Relaxed structures from a DFT study of Cl on S's site at the perfect screw dislocation in ZnS (F-43m)

They can include metastable forms and reference structures, such as a clean host or a free molecule. Learned potentials proposed many of the starting structures, and made any amorphous part.

The defect in the dipole's cell (ClS287Zn288, charge +1), relaxed in r2SCAN:
576
Lattice="20.1315 -18.6379 1.9058 19.5898 18.6379 -1.9058 0 0 15.2456" pbc="T T T"
S 11.756 8.889 -0.873
Zn 24.971 6.649 -0.668
Zn 27.184 9.75 -0.748
S 24.978 8.977 -0.603
Zn 13.964 9.635 -0.642
S 13.964 11.964 -0.559
S 22.776 5.856 -0.545
Zn 18.36 6.577 -0.523
S 18.366 8.909 -0.518
Zn 20.56 9.71 -0.501
S 20.551 12.04 -0.374
Zn 16.154 12.765 -0.392
Zn 22.745 12.841 -0.421
S 22.697 15.169 -0.191
S 16.121 15.089 -0.118
Zn 18.299 15.908 -0.098
S 1.88 -0.377 0.174
Zn 4.061 0.431 0.223
Zn 37.195 0.363 0.259
Zn 11.913 -2.742 0.397
S 35.006 -0.453 0.35
S 8.467 -0.346 0.415
S 4.03 2.756 0.448
S 29.705 -3.448 0.564
Zn 6.221 3.54 0.623
Zn 32.733 3.459 0.638
S 6.225 5.87 0.672
Zn 29.654 -5.79 0.848
Zn 30.496 0.372 0.756
S 30.52 2.688 0.828
S 32.711 5.79 0.785
Zn 8.435 6.608 0.895
Zn 28.293 6.623 1.011
Zn 10.638 9.71 0.986
Zn 9.792 -5.758 1.13
S 10.655 2.681 1.071
S 12.858 5.774 1.144
S 28.289 8.955 1.129
Zn 10.633 0.353 1.163
Zn 26.071 3.553 1.232
S 26.084 5.874 1.218
S 7.59 -6.553 1.312
Zn 12.866 3.436 1.278
Zn 15.062 6.544 1.299
S 15.067 8.876 1.274
Zn 23.867 9.746 1.32
S 9.803 -3.426 1.365
S 28.321 -0.357 1.427
S 17.282 2.684 1.442
S 23.886 2.756 1.429
S 19.473 5.817 1.387
Zn 21.665 6.619 1.365
S 21.671 8.949 1.395
Zn 17.263 9.668 1.391
Zn 19.471 3.487 1.479
S 17.255 11.998 1.507
S 23.861 12.076 1.462
Zn 19.444 12.804 1.548
Zn 5.293 -2.659 1.642
Zn 31.803 -2.738 1.618
S 15.121 -0.457 1.564
Zn 17.303 0.354 1.644
Zn 23.894 0.436 1.627
S 21.724 -0.38 1.705
Zn 21.584 15.941 1.747
S 19.401 15.13 1.782
S 19.641 -3.511 2.039
Zn 21.812 -2.697 2.031
Zn 15.243 -2.762 2.066
S 5.167 -0.352 2.111
S 38.307 -0.412 2.137
Zn 0.772 0.397 2.103
S 26.27 -3.448 2.186
Zn 28.429 -2.615 2.243
Zn 19.755 -15.15 2.324
S 17.512 -6.635 2.345
Zn 19.697 -5.837 2.283
S 13.075 -3.555 2.308
Zn 33.87 0.327 2.3
Zn 7.338 0.454 2.323
S 17.56 -15.949 2.371
S 19.743 -12.819 2.43
Zn 21.938 -12.025 2.444
S 21.94 -9.691 2.427
Zn 17.52 -8.965 2.448
S 24.129 -6.568 2.359
Zn 15.327 -12.077 2.533
Zn 24.135 -8.906 2.497
Zn 26.323 -5.791 2.475
S 31.676 -0.502 2.5
S 33.834 2.661 2.511
S 7.335 2.773 2.54
S 15.324 -9.748 2.58
Zn 13.101 -5.869 2.553
S 28.565 -9.688 2.693
Zn 31.609 6.595 2.717
S 30.767 -6.584 2.792
Zn 29.402 3.506 2.774
S 9.543 5.819 2.829
Zn 10.902 -8.911 2.864
Zn 9.54 3.481 2.931
S 29.402 5.832 2.889
S 11.746 8.916 2.916
S 10.899 -6.579 2.989
Zn 11.749 6.576 3.016
S 27.185 2.809 3.132
Zn 24.973 6.652 3.139
Zn 27.185 9.752 3.063
Zn 32.975 -5.877 3.228
S 11.802 -0.517 3.216
S 13.972 2.65 3.213
S 16.169 5.778 3.219
S 24.98 8.979 3.207
Zn 13.954 9.657 3.16
S 13.95 11.986 3.235
Zn 6.473 -5.779 3.251
Zn 27.145 0.51 3.275
Zn 16.168 3.444 3.331
Zn 22.772 3.529 3.333
S 22.779 5.856 3.264
Zn 18.364 6.574 3.29
S 18.369 8.906 3.296
Zn 20.563 9.707 3.312
Zn 8.589 -2.615 3.425
Zn 13.979 0.308 3.424
S 20.588 2.723 3.395
S 20.554 12.038 3.438
Zn 16.143 12.773 3.413
Zn 22.746 12.838 3.392
S 32.935 -3.56 3.513
S 6.421 -3.443 3.499
S 18.428 -0.416 3.578
S 25.001 -0.346 3.554
Zn 20.605 0.398 3.59
S 22.7 15.167 3.622
Zn 35.118 -2.763 3.697
S 16.101 15.097 3.67
Zn 18.283 15.907 3.704
Zn 18.525 -2.733 3.921
S 16.354 -3.544 3.99
S 22.907 -3.484 3.974
Zn 25.052 -2.653 3.984
S 1.881 -0.378 3.987
Zn 4.061 0.431 4.035
Zn 37.183 0.358 4.071
S 20.863 -15.915 4.218
S 20.809 -6.605 4.204
Zn 16.4 -5.865 4.246
Zn 22.997 -5.814 4.238
Zn 11.916 -2.741 4.21
S 34.99 -0.453 4.162
S 8.468 -0.344 4.225
Zn 16.446 -15.183 4.298
Zn 23.054 -15.116 4.264
Zn 18.632 -12.061 4.343
Zn 20.823 -8.937 4.325
S 29.681 -3.431 4.335
S 4.031 2.756 4.26
S 16.434 -12.852 4.422
S 23.049 -12.785 4.353
S 18.63 -9.729 4.351
S 25.25 -9.666 4.42
S 14.212 -6.647 4.447
S 27.452 -6.558 4.413
Zn 6.221 3.539 4.434
Zn 32.733 3.465 4.447
Zn 25.246 -12.002 4.469
Zn 14.216 -8.972 4.498
Zn 30.535 0.383 4.511
S 6.226 5.87 4.483
Zn 27.455 -8.906 4.571
S 30.518 2.702 4.635
S 32.712 5.796 4.595
S 12.009 -9.713 4.74
Zn 29.648 -5.775 4.654
Zn 8.435 6.608 4.705
Zn 28.295 6.63 4.826
Zn 10.638 9.719 4.787
Zn 9.793 -5.756 4.942
S 10.656 2.684 4.881
S 12.856 5.782 4.945
S 28.29 8.961 4.943
Zn 10.634 0.355 4.974
S 26.082 5.894 5.034
S 7.591 -6.551 5.124
Zn 12.866 3.443 5.085
Zn 26.063 3.578 5.052
Zn 15.059 6.553 5.106
S 15.061 8.887 5.076
Zn 23.871 9.742 5.134
S 9.805 -3.425 5.176
S 28.291 -0.21 5.194
S 23.884 2.766 5.244
S 19.478 5.815 5.2
Zn 21.671 6.616 5.178
S 21.674 8.946 5.208
Zn 17.259 9.673 5.198
S 17.288 2.682 5.256
Zn 19.477 3.484 5.294
S 17.249 12.003 5.311
S 23.863 12.073 5.274
Zn 31.767 -2.746 5.437
S 15.126 -0.457 5.378
Zn 23.88 0.449 5.438
Zn 19.441 12.804 5.356
Zn 5.294 -2.66 5.454
S 21.716 -0.378 5.519
Zn 17.309 0.353 5.46
Zn 28.129 -2.446 5.581
S 19.394 15.131 5.586
Zn 21.579 15.94 5.556
Zn 21.787 -2.694 5.846
S 19.624 -3.514 5.852
Zn 15.249 -2.761 5.882
S 5.168 -0.353 5.922
S 38.301 -0.413 5.947
Zn 0.767 0.395 5.914
S 26.164 -3.458 5.966
Zn 19.751 -15.153 6.136
Zn 19.693 -5.84 6.095
S 13.079 -3.553 6.122
Zn 33.85 0.323 6.11
Zn 7.338 0.453 6.134
S 17.556 -15.952 6.183
S 19.742 -12.822 6.242
S 21.937 -9.694 6.239
S 17.508 -6.637 6.157
S 24.124 -6.569 6.171
Zn 15.328 -12.076 6.344
Zn 21.937 -12.028 6.256
Zn 17.519 -8.965 6.259
Zn 24.133 -8.909 6.308
Zn 26.326 -5.814 6.28
S 31.649 -0.5 6.298
S 33.828 2.66 6.321
S 15.324 -9.747 6.391
Zn 13.103 -5.867 6.365
S 7.335 2.772 6.351
S 28.566 -9.689 6.502
Zn 31.611 6.597 6.529
S 30.762 -6.579 6.603
Zn 29.41 3.507 6.591
S 9.543 5.819 6.64
Zn 10.904 -8.908 6.676
Zn 9.54 3.48 6.742
S 29.404 5.834 6.702
S 11.749 8.912 6.718
S 10.901 -6.576 6.802
Zn 11.751 6.572 6.823
Zn 27.187 9.751 6.878
Zn 32.968 -5.858 7.028
S 11.803 -0.516 7.027
S 13.971 2.653 7.02
S 27.183 2.839 6.952
S 16.168 5.782 7.025
Zn 24.977 6.649 6.966
S 24.981 8.978 7.025
Zn 13.954 9.663 6.967
S 13.947 11.996 7.04
Zn 6.474 -5.78 7.063
Zn 27.124 0.551 7.112
Zn 16.167 3.447 7.139
S 22.782 5.856 7.082
Zn 18.363 6.577 7.099
S 18.367 8.909 7.104
Zn 20.562 9.708 7.121
Zn 8.59 -2.616 7.236
Zn 13.979 0.311 7.234
S 20.593 2.722 7.212
Zn 22.778 3.53 7.157
S 20.552 12.039 7.246
Zn 16.144 12.775 7.22
Zn 22.746 12.838 7.201
S 32.944 -3.547 7.318
S 6.422 -3.444 7.311
S 18.436 -0.415 7.396
S 24.993 -0.332 7.365
Zn 20.614 0.397 7.415
S 22.697 15.167 7.431
Zn 35.118 -2.757 7.494
S 16.101 15.101 7.474
Zn 18.287 15.909 7.512
Zn 18.534 -2.732 7.748
S 16.361 -3.542 7.807
S 22.884 -3.485 7.786
Zn 25.012 -2.631 7.805
S 1.879 -0.379 7.796
Zn 4.06 0.429 7.845
Zn 37.176 0.36 7.88
S 20.862 -15.916 8.029
S 20.807 -6.606 8.016
Zn 11.917 -2.74 8.021
S 34.983 -0.448 7.971
S 8.468 -0.345 8.037
Zn 16.441 -15.185 8.109
Zn 23.053 -15.118 8.075
Zn 20.82 -8.938 8.136
Zn 16.402 -5.864 8.06
Zn 22.994 -5.816 8.051
S 4.03 2.754 8.071
S 16.433 -12.854 8.234
S 23.048 -12.786 8.164
Zn 18.63 -12.062 8.154
S 18.628 -9.73 8.163
S 25.25 -9.668 8.231
S 27.463 -6.564 8.221
Zn 6.22 3.537 8.245
Zn 25.245 -12.005 8.28
Zn 14.218 -8.971 8.311
S 14.214 -6.646 8.26
S 29.783 -3.502 8.326
Zn 30.542 0.359 8.314
Zn 32.73 3.462 8.258
S 6.224 5.868 8.294
Zn 27.456 -8.912 8.379
S 30.52 2.687 8.448
S 32.712 5.793 8.407
Zn 29.666 -5.794 8.498
Zn 8.434 6.602 8.517
S 12.01 -9.711 8.552
Zn 28.297 6.623 8.642
Zn 10.653 9.669 8.607
S 10.656 2.683 8.692
Zn 9.794 -5.756 8.754
Zn 10.634 0.354 8.785
S 12.856 5.78 8.755
S 28.291 8.955 8.756
S 7.592 -6.552 8.937
Zn 12.866 3.441 8.894
Zn 26.08 3.558 8.901
S 26.087 5.879 8.86
Zn 15.058 6.551 8.913
S 15.061 8.886 8.882
Zn 23.868 9.744 8.947
S 9.806 -3.425 8.989
S 28.295 -0.221 8.978
S 19.474 5.817 9.01
Zn 21.667 6.618 8.991
S 21.671 8.948 9.019
Zn 17.259 9.674 9.007
S 17.285 2.685 9.065
S 23.893 2.763 9.068
Zn 19.474 3.487 9.104
S 17.251 12.006 9.119
S 23.861 12.075 9.086
Zn 28.086 -2.459 9.235
S 15.125 -0.456 9.188
Zn 19.443 12.806 9.165
Zn 31.773 -2.758 9.278
Zn 5.292 -2.661 9.265
S 21.736 -0.379 9.344
Zn 17.307 0.356 9.271
Zn 23.903 0.447 9.279
S 19.395 15.133 9.395
Zn 21.581 15.941 9.365
S 19.65 -3.508 9.677
S 26.151 -3.458 9.747
Zn 15.248 -2.76 9.694
Zn 21.823 -2.695 9.694
S 5.167 -0.355 9.733
Zn 0.768 0.396 9.723
S 38.301 -0.411 9.754
Zn 19.75 -15.152 9.947
Zn 19.698 -5.835 9.911
S 13.079 -3.554 9.933
Zn 33.848 0.326 9.922
Zn 7.337 0.451 9.945
S 17.554 -15.95 9.993
S 21.937 -9.693 10.05
S 17.513 -6.634 9.97
S 24.126 -6.57 9.982
S 19.741 -12.821 10.053
Zn 21.936 -12.028 10.067
Zn 17.521 -8.964 10.071
Zn 24.131 -8.909 10.117
Zn 26.327 -5.808 10.068
S 31.654 -0.501 10.122
S 33.83 2.662 10.133
Zn 15.328 -12.076 10.156
S 15.325 -9.747 10.203
Zn 13.103 -5.868 10.178
S 7.334 2.77 10.162
S 28.567 -9.693 10.316
Zn 31.609 6.589 10.341
S 30.796 -6.624 10.432
Zn 29.414 3.485 10.406
Zn 10.904 -8.91 10.489
S 9.543 5.813 10.453
S 29.405 5.815 10.516
S 11.753 8.894 10.547
S 10.901 -6.578 10.614
Zn 9.539 3.475 10.554
Zn 11.754 6.555 10.64
Zn 27.185 9.749 10.689
S 11.801 -0.517 10.837
S 13.969 2.652 10.831
S 27.207 2.759 10.784
S 16.164 5.782 10.835
Zn 24.973 6.65 10.778
S 24.979 8.977 10.836
Zn 13.961 9.641 10.782
Zn 32.993 -5.884 10.859
Zn 6.473 -5.78 10.875
Zn 16.164 3.447 10.949
S 22.778 5.857 10.893
Zn 18.36 6.578 10.909
S 18.364 8.911 10.914
Zn 20.559 9.71 10.932
S 13.967 11.976 10.857
Zn 8.588 -2.617 11.048
Zn 13.976 0.311 11.044
Zn 27.2 0.443 10.987
S 20.589 2.724 11.022
Zn 22.773 3.531 10.97
Zn 16.16 12.774 11.035
Zn 22.744 12.84 11.013
S 32.962 -3.553 11.148
S 6.419 -3.444 11.122
S 20.55 12.041 11.058
S 18.435 -0.414 11.206
S 25.033 -0.345 11.199
Zn 20.613 0.399 11.226
S 22.696 15.168 11.242
Zn 35.153 -2.751 11.305
S 16.112 15.1 11.292
Zn 18.296 15.911 11.325
S 16.362 -3.541 11.618
S 22.972 -3.469 11.621
Zn 18.535 -2.731 11.559
S 1.879 -0.378 11.606
Zn 25.145 -2.634 11.679
Zn 4.06 0.429 11.656
Zn 37.189 0.363 11.689
S 20.861 -15.916 11.84
S 20.82 -6.598 11.828
Zn 11.914 -2.741 11.832
S 34.996 -0.447 11.778
S 8.466 -0.347 11.849
Zn 16.442 -15.183 11.92
Zn 23.052 -15.118 11.886
Zn 20.826 -8.931 11.948
Zn 16.403 -5.864 11.872
Zn 23.008 -5.801 11.866
S 4.029 2.754 11.882
S 16.434 -12.851 12.046
S 23.047 -12.786 11.975
Zn 18.631 -12.059 11.966
S 18.633 -9.726 11.975
S 25.245 -9.67 12.042
S 27.45 -6.562 12.039
Zn 25.244 -12.008 12.091
Zn 14.216 -8.974 12.122
S 14.215 -6.648 12.071
Zn 30.539 0.335 12.149
Zn 6.22 3.535 12.057
Zn 32.728 3.453 12.071
S 6.222 5.866 12.106
Zn 27.448 -8.922 12.191
S 32.711 5.786 12.219
Zn 29.688 -6.057 12.341
Cl 29.842 -3.622 12.284
S 30.522 2.663 12.268
Zn 8.432 6.598 12.329
S 12.009 -9.717 12.364
Zn 28.295 6.619 12.449
Zn 10.652 9.64 12.443
S 10.655 2.68 12.504
Zn 9.793 -5.758 12.566
Zn 10.633 0.352 12.597
S 12.856 5.775 12.574
S 28.29 8.95 12.565
S 7.591 -6.553 12.748
Zn 12.865 3.436 12.709
Zn 26.08 3.545 12.692
S 26.087 5.867 12.663
Zn 15.059 6.545 12.729
S 15.063 8.88 12.701
S 9.804 -3.426 12.8
S 19.471 5.819 12.82
Zn 21.663 6.62 12.801
S 21.669 8.95 12.83
Zn 17.26 9.671 12.821
Zn 23.865 9.746 12.756
S 28.373 -0.431 12.86
S 17.281 2.685 12.875
S 23.891 2.757 12.874
Zn 19.47 3.489 12.914
S 17.253 12.003 12.937
S 23.86 12.076 12.896
S 15.121 -0.456 12.998
Zn 19.444 12.807 12.98
Zn 5.291 -2.66 13.076
Zn 32.066 -2.704 13.129
S 21.735 -0.379 13.149
Zn 17.303 0.356 13.079
Zn 23.905 0.439 13.089
S 19.395 15.133 13.212
Zn 21.581 15.942 13.179
S 19.658 -3.507 13.482
Zn 15.245 -2.761 13.502
Zn 21.834 -2.697 13.49
S 5.166 -0.354 13.545
Zn 0.772 0.398 13.535
S 26.323 -3.453 13.612
S 38.306 -0.41 13.566
Zn 19.701 -5.834 13.72
S 13.076 -3.555 13.743
Zn 33.881 0.333 13.737
S 17.557 -15.948 13.804
Zn 19.752 -15.149 13.758
S 17.515 -6.634 13.781
S 24.136 -6.565 13.793
Zn 7.337 0.451 13.757
S 19.743 -12.819 13.865
Zn 21.938 -12.024 13.878
S 21.94 -9.69 13.861
Zn 17.521 -8.963 13.882
Zn 24.135 -8.904 13.932
Zn 26.331 -5.796 13.92
Zn 28.458 -2.592 13.876
S 31.695 -0.521 13.936
S 33.836 2.662 13.946
Zn 15.326 -12.079 13.967
S 15.325 -9.749 14.014
Zn 13.102 -5.869 13.988
S 7.333 2.77 13.974
S 28.563 -9.697 14.128
Zn 29.406 3.486 14.207
Zn 31.607 6.588 14.151
Zn 10.902 -8.913 14.299
S 30.804 -6.656 14.282
S 9.542 5.813 14.265
S 29.402 5.816 14.324
S 10.9 -6.58 14.424
Zn 9.538 3.475 14.367
Zn 11.753 6.552 14.46
S 11.8 -0.518 14.649
S 13.969 2.65 14.646
S 27.204 2.75 14.573
S 16.166 5.779 14.65
Zn 33.012 -5.918 14.671
Zn 6.472 -5.78 14.685
Zn 27.204 0.438 14.742
S 20.585 2.724 14.829
Zn 16.164 3.445 14.762
Zn 22.769 3.53 14.773
S 6.419 -3.444 14.933
Zn 8.588 -2.616 14.859
Zn 13.976 0.309 14.856
S 33.018 -3.603 15.01
S 18.429 -0.415 15.012
S 25.032 -0.362 14.996
Zn 20.606 0.399 15.027
Zn 35.184 -2.759 15.147
S 16.358 -3.543 15.425
S 22.968 -3.475 15.42
Zn 18.531 -2.732 15.359
Zn 25.144 -2.666 15.458
S 20.819 -6.599 15.639
S 20.863 -15.914 15.651
Zn 16.448 -15.181 15.732
Zn 23.054 -15.116 15.697
Zn 16.401 -5.865 15.681
Zn 23.006 -5.806 15.675
S 23.049 -12.784 15.787
Zn 18.632 -12.058 15.777
S 18.632 -9.726 15.786
Zn 20.826 -8.933 15.76
S 16.435 -12.851 15.857
Zn 25.246 -12.003 15.904
S 25.251 -9.666 15.854
Zn 14.215 -8.975 15.933
S 14.213 -6.649 15.882
S 27.456 -6.561 15.854
Zn 27.456 -8.909 16.007
S 12.008 -9.718 16.174
